{"formula": "Hf impurity at the Σ5 (310)[001] symmetric tilt grain boundary in face-centered cubic Cu", "case": "one impurity atom per 0.81 nm²", "xc": "DFT (r2SCAN)", "remark": "not checked against measurements", "free-surface segregation energy from a substitutional site in bulk Cu (negative if bound) (solute left where the cleavage finds it) [eV]": 0.01}
{"formula": "Ru segregant at the N-terminated Cu(111)/TiN(111) coincidence interface", "case": "1 solute per 0.66 nm², 4:3 surface unit cell match, twist angle 30°, TiN strain -2.4% and -2.4%", "xc": "DFT (r2SCAN)", "remark": "not checked against measurements; an idealized interface, with no sites tried inside the TiN; the two sides sheared, so it depends on the coverage", "free-surface segregation energy from a substitutional site in bulk Cu (negative if bound) (solute on the Cu fracture surface) [eV]": 0.15}